r2SCAN predicts that the (100) surface of ScPtGe (Pnma) (ending in half a plane of Sc over PtGe) has an outward shift δz of outer Sc atoms with respect to mid-slab of -0.40 Å.
r2SCAN gives the trigonal Al<sub>2</sub>YSi<sub>2</sub> (10-10) surface (#164) (top layer half a plane of Y, then AlSi) an outward shift δz of outer Y atoms with respect to mid-slab of -0.29 Å.